First-principles data

Au at the Σ9 symmetric tilt boundary with GB plane (114) and tilt axis [1-10] in bcc Mo (Γ = 1/0.84 atoms/nm²) was studied in r2SCAN (remark: only its sign was checked against measurements), where its Rice-Wang ΔW<sub>sep</sub> per solute, most favorable free-surface site on either side of the fracture (< 0 embrittling) equals -1.24 eV and its solute-induced change in work of separation, with the solute at its most stable site on either fracture surface equals -0.24 J m-2. A C atom (in C4H10N; bonded to 3 H and C; one of 2 alike) of reacted SiH2(NEt2)2 (split into C4H12NSi (on O) and C4H10N (on Si)) on dried amorphous SiO<sub>2</sub> substrate with exposed, strained silicon sites and 1.4 × 10¹⁴ free OH groups per cm² (adsorbate coverage of 0.69 per nm²) was studied in r2SCAN+rVV10 (remark: one small patch, and a learned potential made the glass; the surface is metastable, as it has a lower form; other products may be lower), where its C–H bond length equals 1.09 Å, its r(C-C) equals 1.52 Å and its perpendicular height above the outermost heavy atom of the adsorbate-free substrate equals 0.4 Å. a •Si≡SiO2 dangling-bond center close to the interface between SiO<sub>2</sub> and (110)-oriented Si<sub>0.75</sub>Ge<sub>0.25</sub> biaxially strained to Si (1.4 Å into the amorphous SiO2 from interface 1, total charge 0, reaction: Si• + H2O → Si-OH + H) was studied in HISS (remark: one path at one site in one model; the released atom ends up bonded, not free; an end point may not be fully relaxed; more than one step, with one saddle converged; the path dips below its start; not checked against measurements), where its E<sub>a</sub> (forward) equals 0.59 eV. Within HSE06, a B interstitial defect in ordered In<sub>0.125</sub>Al<sub>0.875</sub>N in Cm (ordered alloy, chemical potentials referenced to the elemental phases) (remark: a lower state may be missing; not checked against measurements) is found to have a formation energy ΔE<sub>f</sub> with the Fermi level at the center of the bandgap of 3.23 eV, a defect charge state q (E<sub>F</sub> at midgap) of 3 e, a formation energy E<sub>f</sub> of the defect with charge +3 for a Fermi level at the top of the valence band of -3.59 eV, a formation energy E<sub>f</sub> of the defect with charge +2 for a Fermi level at the top of the valence band of -1.30 eV, a formation energy E<sub>f</sub> of the defect with charge +1 for a Fermi level at the top of the valence band of 1.50 eV and a formation energy E<sub>f</sub> of the defect with charge 0 for a Fermi level at the top of the valence band of 5.30 eV. A Zn atom (neighbours O at 1.95, 1.97 and 2.00 Å; H at 1.63 Å; nearest metal Ga at 2.83 Å; 1.63 Å from the defect) at an O vacancy holding two H (charge 0; as two H on metals; the missing O was bonded to 1 In, 1 Ga and 1 Zn; nearest metals Ga at 1.8 Å, Zn at 2.2 Å, In at 2.3 Å, Zn at 2.8 Å and Ga at 3.6 Å) in InGaZnO<sub>4</sub> with an amorphous structure was studied in r2SCAN (remark: such values missed their lab check; a learned potential made the glass; includes a lasting rearrangement of the glass), where its QCC C_Q for Zn-67 equals 17.4 MHz and its electric field gradient asymmetry parameter equals 0.44. Within transition-state theory on RPBE//r2SCAN+rVV10, the etch step (*Si)2(*SiH)SiH + Br2(g) → (*Si)2SiHBr + *SiHBr (Br2 breaking the Si-Si dimer bond) on (2×1)-reconstructed Si(100) carrying one H on every dimer atom (surface unit cell of 1.18 nm²) (remark: r2SCAN+rVV10 missed its lab check on barriers; a lower path may exist) is found to have a log10 of the reaction rate per free site (s⁻¹) from the gas at 1 Torr and 25 °C of -7.0, a log10 of the reaction rate per free site (s⁻¹) from the gas at 1 Torr and 250 °C of -3.0 and a log10 of the reaction rate per free site (s⁻¹) from the gas at 1 Torr and 600 °C of -0.7. The reaction Hf* + 4 F* + 2 PMe3(g) → HfF4(PMe3)2(g) at the added Hf atom (originally bonded to 6 F) on HfF<sub>4</sub>(100) + 1 HfF<sub>4</sub> unit (surface unit cell of 1.52 nm²) was studied in rev-vdW-DF2//r2SCAN+rVV10 (remark: not checked against measurements), where its overall ΔE per removed atom equals -0.12 eV. Within RPBE//rev-vdW-DF2, the reaction Ni(iPr-amd)2(g) → Ni(s) + 2 CH3CH(CH3)NCHCH3(g) + 2 CH3CN(g) + C2H4(g) + H2(g) (iPr-amd: N,N'-diisopropylacetamidinate) (remark: this method missed its lab check, putting depositions too far uphill) is found to have a reaction energy from total electronic energies of 1.34 eV, a Gibbs reaction energy at 200 °C, all gases at 1 bar each of -3.28 eV, a Gibbs reaction energy at 300 °C, all gases at 1 bar each of -4.11 eV and a Gibbs reaction energy at 400 °C, all gases at 1 bar each of -4.94 eV. Within PBEsol ΔSCF on HSE06 geometries, a Zn atom (bonded to 3 O at 1.86 to 1.93 Å; 3.3 Å from the defect's centre; 1.6 Å into the amorphous InGaZn4O7 from the interface) at an O vacancy with 2 N in place of 2 O beside it (charge 0; 1.3 Å into the amorphous Al2O3 from the interface) in a stack of amorphous Al2O3 on amorphous InGaZn4O7 (remark: atoms' shifts narrowly missed their lab check; one small model of the interface; includes a wider rearrangement of the stack; atoms move off their sites) is found to have a Zn 2p core-level shift (CLS) referenced to the same atom in the defect-free cell of 0.30 eV, an initial-state term of ΔE<sub>B</sub>(Zn 2p) relative to the same atom in the defect-free model of 0.58 eV and a screening part of the defect-induced Zn 2p core-level shift (same atom, with vs. without the defect) of -0.28 eV. A Be dopant on a C site in 4H-SiC (4H polytype, quasicubic carbon site, -2 charge state) was studied in HSE06, where its on-site force constant of Be along the softest direction equals 24.3 eV/Å², its on-site IFC of Be (intermediate axis) equals 25.0 eV/Å² and its on-site spring constant k<sub>max</sub> of beryllium in the direction of greatest stiffness equals 25.0 eV/Å². Within transition-state theory on rev-vdW-DF2//r2SCAN+rVV10, the reaction Hf(NMe2)4 → C8H23HfN4* + H* (by C-H scission; Hf(NMe2)4 = tetrakis(dimethylamido)hafnium) at a full inhibitor layer of ethanol (bound by EtOH → C2H5O* + ½ H2; 5.7 per nm²), less one molecule per cell, on clean ruthenium (0001) surface (1.57 nm² surface unit cell, gas-phase pressure of 10 Pa) (remark: not checked against measurements; an unconfirmed saddle; assumes that the H is carried off; the inhibitors move aside, over an unknown barrier; with estimated vibrations) is found to have a log10(net TOF / s⁻¹) at 150 °C, without competing reactions of -9.3, a log10(net TOF / s⁻¹) at 250 °C, without competing reactions of -8.8 and a log10(net TOF / s⁻¹) at 350 °C, without competing reactions of -8.5. A missing Ga atom in ZB GaAs (lowest-energy configuration for each charge state) was studied in HSE06, where its change in charged-state formation energy at E<sub>F</sub> = VBM, q = -1, hydrostatic ΔV/V = -1.5% equals -90 meV, its change in charged-state formation energy at E<sub>F</sub> = VBM, q = -1, hydrostatic ΔV/V = +1.5% equals 66 meV, its E<sub>f</sub>(ε) − E<sub>f</sub>(0) for charge state q = -1 with E<sub>F</sub> at the VBM, biaxial strain ε = -2% in the (001) plane, most favorable orientation equals -374 meV, its E<sub>f</sub>(ε) − E<sub>f</sub>(0) for charge state q = -1 with E<sub>F</sub> at the VBM, biaxial strain ε = +2% in the (001) plane, most favorable orientation equals -120 meV, its formation enthalpy change of the defect in charge state -1 with uniaxial loading along [110] to -1% strain, preferred orientation, Fermi energy at the valence-band edge equals -106 meV and its formation enthalpy change of the defect in charge state -1 with uniaxial loading along [110] to +1% strain, preferred orientation, Fermi energy at the valence-band edge equals -46 meV. Within RPBE//r2SCAN+rVV10, 1,3-dimethylimidazol-2-ylidene adsorbed on bare W(110) (1.13 nm² cell) (remark: not checked against measurements) is found to have a molecular adsorption energy, E(surface + molecule) − E(surface) − E(molecule) of -1.88 eV. The reaction OH* + AcOH → OAc* + H2O (AcOH = acetic acid) on β-Si3N4(0001) with 6.0 OH and 6.0 NH per nm² (1.50 nm² cell) was studied in rev-vdW-DF2//r2SCAN+rVV10 (remark: not checked against measurements; the slab has a lower form), where its reaction energy with the products still adsorbed, referenced to the separated reactants equals -0.14 eV, its ΔE, separated reactants → separated products equals 0.00 eV and its ΔE<sub>des</sub> (gaseous product) equals 0.15 eV. Within optB88-vdW//r2SCAN+rVV10, the reaction O-[C3H9Si]* + MoO2Cl2 → O-MoOCl2(O[C3H9Si])* at a full inhibitor layer of (dimethylamino)trimethylsilane (bound by SiMe3(NMe2) + H* → SiC3H9* + C2H7N; 2.7 per nm²) on amorphous MoO<sub>3</sub> with 4.1 × 10¹⁴ OH/cm² (model of Mo native oxide) (1.46 nm² surface unit cell) (remark: not checked against measurements; one patch of a glass that a learned potential made) is found to have a reaction energy with the products still adsorbed, referenced to the separated reactants of -0.36 eV. gaseous Ni(EtCp)2 (name: bis(ethylcyclopentadienyl)nickel) was studied in ωB97M-V//ωB97X-D3(BJ) (remark: not checked against measurements), where its vertical electron affinity (VEA) equals 0.08 eV, its adiabatic electron affinity (rearranged anion) equals 0.62 eV and its vertical photodetachment energy of the anion in its rearranged form equals 1.69 eV.